At the r2SCAN level, Zn5AgBa2 (Cmcm, No. 63) shows an absorption of a small sphere in water (400 to 700 nm) of 24 μm²/μm³ and an absorption of a small sphere in water (700 to 1350 nm) of 4.0 μm²/μm³.
According to r2SCAN, Zn9Ag2Zr (R-3m, No. 166) has a states at the Fermi level of 0.35 per eV per atom.
According to r²SCAN+rVV10, AcTlI (R-3m, No. 166) has a field gradient Vzz (Tl) of -7.18 ×10²¹ V/m², a field gradient's asymmetry (Tl) of 0.00, a field gradient Vzz (Ac) of 5.19 ×10²¹ V/m², a field gradient's asymmetry (Ac) of 0.00, a field gradient Vzz (I) of -3.87 ×10²¹ V/m² and a field gradient's asymmetry (I) of 0.00.
According to r2SCAN, SnAgCsF6 (P312, No. 149) has a theoretical band gap of 3.16 eV.
At the r²SCAN+rVV10 level, Au5PdBa12 (C2/m, No. 12) shows an energy of formation of -0.49 eV per atom.
At the r2SCAN level, Fe9Hf2La (R-3m, No. 166) shows a site moments (La) of -0.30 μB and a site moments (Hf) of -0.65 μB.
According to r²SCAN+U, FeKRb2OF5 (I4mm, No. 107) has an electron density of states mass of 1.7 m_e, an effective density of conduction states at 300 K of 5.7e+19 per cm³, a distance to the conduction bottom of the other spin of 1.37 eV, a hole mass of 10 m_e, a hole density of states mass of 14 m_e and an effective density of valence states at 300 K of 1.3e+21 per cm³.
According to r²SCAN+rVV10, InMg2Sb2 (P-3m1, No. 164) has a unscreened plasma energy of free electrons of 3.65 eV, a least unscreened plasma energy over polarisations of 3.34 eV, a lowest plasmon of 13.15 eV, an interband onset of 0.57 eV, a sunlight absorbed by an opaque piece of 53 % and a daylight through a 10 nm film of 23 %.
At the r2SCAN level, NiLuB4 (Pbam, No. 55) shows an absorption of a small sphere in water (400 to 700 nm) of 15 μm²/μm³ and an absorption of a small sphere in water (700 to 1350 nm) of 8.5 μm²/μm³.
At the r²SCAN+U+rVV10 shifted to the HSE06 gap level, AlFeBr6 (Cm, No. 8) shows a refractive index at long wavelengths of 1.86, an electronic permittivity of 3.45, a refractive index at 589 nm of 1.96, a birefringence at long wavelengths of 0.157, a birefringence at 589 nm of 0.226 and a Abbe number of 7.6.
According to r²SCAN+rVV10, SnTlLiBr4 (P21/m, No. 11) has an electrons per atom (filled shells, Tl 6s) of 2.0, a band centre from the valence band top (filled shells, Tl 6s) of -3.75 eV, an electrons per atom (filled shells, Tl 6p) of 0.8, an electrons per atom (filled shells, Sn 5s) of 1.9, a band centre from the valence band top (filled shells, Sn 5s) of -4.86 eV and an electrons per atom (filled shells, Sn 5p) of 1.4.
At the r²SCAN+U level, Na2VCO7P (P21, No. 4) shows an energy above hull of 18 meV/atom and a density of 2.82 g/cm³.
According to r2SCAN, Ag6Al (C2/m) has a mean Bader basin volume (Ag) of 17.8 Å³ and a mean Bader basin volume (Al) of 11.9 Å³.
According to r2SCAN, ScNi3 (R-3m) has an energy of formation of -0.40 eV per atom.
At the r2SCAN level, Fe3Ta5 (P63/mcm, No. 193) shows a states at Fermi level with spin-orbit coupling of 0.88 per eV per atom and a cohesive energy with spin-orbit coupling of 6.34 eV/atom.
According to r2SCAN, Ag2VO2(PO4) (C2/m) has an energy above hull of 0.0 meV/atom, a cohesive energy of 4.90 eV/atom and a density of 5.36 g/cm³.